Computed values

Formula	Symmetry	System	Theory	Remark	Result
bixbyite indium(III) oxide	Ia-3, no. 206	Ge-N pair (Ge_In–N_O), in its lowest form at each charge	HSE	the supercell may bias an open shell's anisotropy; its two charges lie on unlike sites or axes; not checked against measurements	(+3/0) charge transition level above the VBM at -1.5% hydrostatic volume change 1.486 eV; (+3/0) charge transition level above the VBM at +1.5% hydrostatic volume change 1.627 eV; ε(+3/0) − E_VBM at -2% (001) biaxial strain, lowest-energy orientation 1.505 eV; ε(+3/0) − E_VBM at +2% (001) biaxial strain, lowest-energy orientation 1.672 eV; Fermi level above EV at which the stable charge state changes between +3 and 0, for the lowest-energy defect orientation at -1% strain under uniaxial stress along [110] 1.554 eV; Fermi level above EV at which the stable charge state changes between +3 and 0, for the lowest-energy defect orientation at +1% strain under uniaxial stress along [110] 1.585 eV
clean Ag(111)	-	ordered monolayer of the phosphonic acid C6H7O3P (R-PO(OH)2 → RPO3* + H2, R = phenyl), 3.47 molecules per nm², 1 per cell	optB88-vdW on rev-vdW-DF2 geometries	not checked against measurements	ΔE_rxn per molecule (vs uncoated surface + gas, negative if favourable) -0.54 eV
one In atom on free-standing pristine graphene, at 4% biaxial tension	-	-	rev-vdW-DF2 on r2SCAN+rVV10 geometries	not checked against measurements	Eb for penetration through the sheet, from the landing site 10.56 eV
hydroxylated monoclinic HfO2(-111) with terminal and bridging OH densities of 2.3 and 2.3 nm⁻² respectively	-	band of the O-H stretch of hydrogen-bonded OH bonded to two Hf (the lower in wavenumber of 2 such; one mode per cell) at the reacting site after the step O-H* + Si(nPr)Cl3 → O-Si(nPr)Cl2* + HCl, 1.3 nm² cell	r2SCAN+rVV10	the product may have lower forms	mean bond distance of the stretching bonds 0.989 angstrom; Cartesian force constant of the bonded pair projected onto the bond axis 37.0 eV/Å²; H···O H-bond distance 1.79 angstrom
α-quartz GeO2	P3121	Al on Ge's site next to P on Ge's site, charge +1, spin 1/2, about C1 symmetry, nucleus: O with 1 Al at 1.69 Å and 1 Ge at 1.72 Å, 2.73 Å from the atom with the most spin	HSE	HSE06, which gave the structure, may spread the hole too far	¹⁷O principal hyperfine coupling constant (smallest in magnitude) 6.82 MHz; oxygen-17 hyperfine interaction tensor eigenvalue with the middle absolute value 6.98 MHz; largest-magnitude principal value of the ¹⁷O hyperfine tensor -22.6 MHz; core correction A1c to the ¹⁷O Fermi-contact hyperfine coupling 8.23 MHz
interstitial H in the HfSiO4/Si(001) interface region	-	0.1 Å into the Si from interface 2, the lower (001) face of Si against HfSiO4, bonded to 1 O at charge +1, bonded to 1 Si at charge -1	HSE	one site in one model; its rebonding leaves an atom further out short of a bond	M_tot (spin) for charge state -1 0.00 Bohr magnetons; H–Si bond length, the shortest bond of the H atom, in charge state -1 1.532 angstrom; IAO atomic charge of H for the defect in charge state -1 -0.15 e
H diffusion from a deeper to a shallower site at Al/Ru-terminated RuAl(110)	-	the most weakly bound atom of an adsorbed layer of 10.5 H atoms/nm² (8 per cell), with the others left on the surface, from its most stable site up to 2.15 Å deep to that on the surface	RPBE on rescaled rev-vdW-DF2 geometries	not checked against measurements	overall classical barrier height (ZPE excluded) 0.06 eV
clean Rh(111)	-	Pt atom (in C8H13Pt; bonded to 7 C) of the adsorbed product of the step Pt(MeCp)Me3 → Pt(MeCp)Me2* + Me*, coverage 1.01 per nm²	r2SCAN ΔSCF on r2SCAN+rVV10 geometries	its lab check passed, but had no case like this; its calibration, in a metal, may not carry over; the product may have lower forms; a charge-transfer final state, so the main line may lie higher; about the mean of a spin-split line; less sure for a transition metal in a compound	Pt 4f7/2 core-level binding energy relative to EF (calibrated against one experimental peak) 71.65 eV
cubic silicon	Fd-3m, no. 227	ruthenium on the silicon site at the undissociated 60° dislocation, Burgers vector 1/2⟨110⟩, line along ⟨110⟩, glide plane (111), core structure: glide set, with a 5/7 ring and its core atoms paired along the line, one defect per 15.4 Å of line	r²SCAN	this method missed its lab check; the clean dislocation would itself be charged	defect–dislocation binding energy for q = 0, positive for attraction 0.65 eV
(001)-oriented anatase TiO2 after surface hydroxylation (4.7 × 10¹⁴ terminal OH groups/cm²)	-	O atom (bonded to P, and to Ti of the surface) of intact adsorbed BuPO3H2, coverage 0.78 per nm²	HSE06 ΔSCF on r2SCAN+rVV10 geometries	its lab check passed, but had no case like this; the real surface's full reconstruction is left out	EB(O 1s) (adsorbate-free surface E_vac = 0, calibrated to one experimental line) 537.06 eV; O 1s BE shift from the substrate signal 1.31 eV
RuTi	Pm-3m	Si migration by the vacancy mechanism, on Ru's site, paired with a vacancy of Ru	RPBE on r2SCAN geometries	not checked against measurements; a structure wasn't relaxed in its final electronic state	binding energy of the solute–vacancy pair (positive values mean binding) 0.22 eV
monoclinic zirconium dioxide	-	Mg-Ti pair (Mg_Zr–Ti_Zr), charge -1, spin 1/2, about C1 symmetry, nucleus: O with 2 Zr at 2.01 to 2.04 Å and 1 Mg at 2.10 Å, 2.71 Å from the atom with the most spin	DD-PBE0 on HSE06 geometries	this charge is never the stable one	isotropic hyperfine interaction with the oxygen-17 nucleus -6.88 MHz; anisotropic ¹⁷O hyperfine coupling constant b (A∥ = a + 2b) -7.70 MHz; quadrupolar coupling constant χ of oxygen-17 1.12 MHz; site spin magnetisation (Voronoi-cell integration) 0.044 electrons
complex of bromine with a Si dangling bond (back-bonded to 2 Si + 1 O) in the near-interface region of HfO2 on Si(001)	-	0.5 Å into the Si from interface 1, the upper (001) face of Si against HfO2	HSE	one site in one model; the site was built around H, so may be tight; a lower structure may be missing; the passivant also bonds to other atoms; not checked against measurements	energy gain on capture of a free Br atom (positive if bound) without change of the charge state 0 2.92 eV; dissociation energy to release a free Br atom with the Fermi level at the VBM of Si (positive if bound) 2.63 eV; energy required to remove Br as a free atom with EF at the center of the Si bandgap 2.92 eV; BE relative to gas-phase atomic Br (EC − EF = 0 in Si, positive = favorable binding) 2.82 eV
uncovered rutile SnO2(110) slab	-	band of the skeletal bend at Sn bonded to six O (mixed with the Hf-O stretch of O bonded to Hf and three Sn; skeletal bend at Hf bonded to three Cl and three O; one mode per cell) at the reacting site after the step HfCl4 → HfCl3* + Cl*, 1.3 nm² cell	r2SCAN+rVV10	not checked against measurements; the product may have lower forms; less sure, as it couples to atoms that were held	infrared intensity per cell for polarization perpendicular to the surface 7.8 km/mol
the reaction CH3CH2CH2* → CH3CH2CH* + H* on Si-terminated ZrSi2(021) (axes c < a < b)	-	-	harmonic transition-state theory on optB88-vdW//rev-vdW-DF2	the same calculation in rev-vdW-DF2 missed its lab check on barriers	log10 of the forward rate constant in s⁻¹ at 200 °C 3.3; log10 of the forward rate constant in s⁻¹ at 300 °C 5.0; log10 of the forward rate constant in s⁻¹ at 400 °C 6.3; log10(k_rev/s⁻¹) at 300 °C, per site at unit coverages 6.6
vapor-phase conversion of Ta(CH3)Cl4 and Al(CH3)3 into Ta(CH3)2Cl3 and Al(CH3)2Cl by exchange of ligands	-	-	ωB97X-D3(BJ)	-	ΔS_rxn at 298 K and 1 bar 3.7 J/(mol K); zero-point energy correction to the reaction enthalpy 2.3 kJ mol⁻¹
a bilayer of GaSe-type Ga2SSe (S-Ga-Ga-Se from the bottom) on HfS2 midway between AbC AccA and AbC BaaB stacking	-	sites lettered from the bottom, anions in capitals, strained to a common lattice	DFT-LDA	not checked against measurements	energy relative to AbC AccA stacking 20.44 meV per unit cell; perpendicular distance between facing atomic planes of neighbouring layers 3.050 angstrom; electrostatic potential jump from the vacuum below to the vacuum above 244.7 mV
aluminum vacancy near the a-Al2O3/a-InGaZnO4 interface	-	1.8 Å into the amorphous Al2O3 from interface 1	r²SCAN	one site in one model; one charge is only metastable; the glass itself may hold the carrier; the same calculation in HSE06 missed its lab check	Et − Ev (0/-1), a-InGaZnO4 0.10 eV
the reaction MoH2Cp2* → MoH2(Cp)* + (Cp)* on Mo(110) precovered with 1.1 (Cp) per nm²	-	1.75 nm² cell	RPBE//rev-vdW-DF2	an adsorbate's ring lies on the surface, and has nearly left its metal; it may split as it lands	activation energy from the adsorbed reactant 0.10 eV
decomposition of chemisorbed or physisorbed SiCl2CH2CHCH2 to surface-bound SiClCH2CHCH2 and Cl on Co/Si-terminated CoSi2(110)	-	-	harmonic transition-state theory on r2SCAN+rVV10//rev-vdW-DF2	the same calculation in rev-vdW-DF2 missed its lab check on barriers; the surface itself rearranges	log10(k_rev/s⁻¹) at 300 °C, per site at unit coverages 12.2
YAG (YAG)	-	Ag dopant on an Y site	DD-RSH-CAM	less sure for a partly filled d or f shell; the carriers may be the host's own; a charge may not be stable; the host's gap may be too wide	E(2+/+) - E_VBM 1.66 eV; E_CBM - E(2+/+) 6.42 eV
a-InGaZnO (In:Ga:Zn = 1:4:1)	-	Ga atom (bonded to 5 O; 3.48 Å from the defect) at an O vacancy holding one H (charge +1; as H on metal; the missing O was bonded to 3 Ga and 1 Zn; nearest metals Ga at 1.8 Å, Ga at 2.0 Å, Ga at 2.4 Å, Zn at 2.6 Å and Ga at 3.6 Å)	LAK on r2SCAN geometries	such values missed their lab check; a learned potential made the glass	quadrupole interaction constant C_Q of the ⁷¹Ga nucleus 15.3 MHz
O atom transfer from adsorbed CH3CO to the Al-terminated NiAl(100) surface, leaving CH3C*	-	-	optB88-vdW//rev-vdW-DF2	not checked against measurements	ΔrE for separately adsorbed species -0.82 eV
V_O–N complex near the a-SiO2/a-InGaZnO4 interface, model 2	-	1.2 Å into the amorphous InGaZnO4 from interface 1	HISS	one site in one model; one charge is only metastable; the glass itself may hold the carrier; the defect moves or rebonds away from this site; a nearby site is lower; a lower state of another sort isn't counted; includes a wider rearrangement of the stack; an unsure charge correction; its depth differs with its charge; the same calculation in HSE06 missed its lab check	Et − Ev (+4/+3), a-InGaZnO4 4.04 eV
gaseous IrH2	-	name: iridium dihydride	binary-encounter-Bethe (BEB) theory on G0W0 levels//ωB97X-D3(BJ)	not checked against measurements	total EI cross section (10 eV) 0.413 Å²; total EI cross section (12 eV) 1.28 Å²; total EI cross section (15 eV) 2.83 Å²; total EI cross section (20 eV) 4.94 Å²; total EI cross section (30 eV) 7.29 Å²; total EI cross section (50 eV) 8.78 Å²
pristine Cu2O(111)	-	Si atom (in Cl3Si; bonded to 3 Cl, and to O of the surface) of reacted SiCl4 (split into Cl3Si (on Cu and O) and Cl (on Cu)), coverage 0.81 per nm²	r2SCAN on r2SCAN+rVV10 geometries	another termination may be more stable; the surface is metastable, as it has a lower form; includes a rearrangement of the slab; other products may be lower; less sure, as electrons probably drifted into a level that the hole pulls down	net Bader charge of the core-ionized silicon atom, core-hole charge included 2.51 e; adsorbate's uptake of Bader electrons in response to core ionisation (overstates the charge transfer) 0.47
bare tetragonal SrTiO3(001), TiO2-ended	-	ordered monolayer of the amine C12H27N (R-NH2 → RNH2*, R = dodecyl), 4.95 molecules per nm², 3 per cell	rev-vdW-DF2	this kind of calculation missed its lab check; such tilts were far too large	mean θ_tilt (tail axis to surface normal) 27.3 °
oxygen vacancy near the a-La2O3/a-HfO2 interface	-	2.3 Å into the amorphous La2O3 from interface 1, at a site bonded to 4 La	HSE	one site in one model; the glass itself may hold the carrier; not converged with the cell's size; this method missed its lab check	vertical CTL (-1 → -2) referenced to the VBM of a-La2O3 5.00 eV; relaxation energy after the vertical transition from charge -1 to -2 0.51 eV; vertical CTL (-2 → -1) referenced to the VBM of a-La2O3 3.78 eV; relaxation energy after the vertical transition from charge -2 to -1 0.71 eV; total mass-weighted displacement, -1/-2 3.7 amu^½ Å
hexagonal lanthana	P-3m1, no. 164	F-Zr pair (F_O–Zr_La), charge -1, spin 1/2, on the O site with 6 La at a mean 2.73 Å, about C1 symmetry, nucleus: La with 7 O at 2.30 to 2.92 Å, 3.68 Å from the atom with the most spin	DD-PBE0 on HSE06 geometries	the cell is far too small for this state	site spin magnetisation (Voronoi-cell integration) 0.089 electrons
clean α-Al2O3(1-102) slab	-	surface Al atom (bonded to 5 O, and to O of the adsorbate; 0.2 Å below the adsorbate-free surface's top heavy atom) beside intact adsorbed EtOH, coverage 0.82 per nm²	HSE06 ΔSCF on r2SCAN+rVV10 geometries	-	Al 2p3/2 BE shift from the substrate signal 0.16 eV
beryllium-doped wurtzite ZnO (8.33% of cation sites)	-	(0001) film at +1% biaxial strain, one quasi-random Zn44Be4O48 cell, uniform polarization reversal through the layered hexagonal structure	r2SCAN+rVV10	-	V‡ per cation site 21.50 Å³; c/a ratio in the transition-state geometry 1.501; calculated band-gap energy (at the transition state) 1.60 eV
w-aluminum nitride	-	Hf-N pair (Hf_Al–N_i), charge +1, C1 but nearly Cs symmetry, atom: the defect's N, with 1 N, 2 Al and 1 Hf as neighbours	r²SCAN	the structure changed as it relaxed	Einstein frequency along the stiffest axis (all other atoms fixed) 984 cm-1; Einstein wavenumber along the intermediate principal axis (all other atoms fixed) 573 cm-1; single-atom vibrational frequency in the softest direction with all other atoms frozen 438 cm-1